Calculated properties

TaVRh6 (space group P4/mmm), neutral interstitial H atom, 32 atoms per supercell / HSE06 / density of electronic states g(E) within roughly 0.4 eV on either side of the Fermi level: 0.384 states/eV per atom